Calculated properties

We ran MACE-MPA-0 (machine-learned potential) on tetragonal Al₅Cu₃IrNi in P4mm, tetragonal and found that its ΔH_f is -0.4 eV/atom.